Simulation summary

[DFT-r2SCAN] HfCuSi (Pnma): net magnetic moment = 0.00 μB per atom
[r²SCAN+rVV10] elpasolite Cs2NaLaCl6 (Fm-3m): density = 3.30 g/cm³, energy above competing phases = 17 meV/atom, cohesive energy = 3.99 eV/atom [experiment: Cs2NaLaCl6 (elpasolite, Fm-3m): density 3.26 g/cm³ (single crystal, Ce-doped)]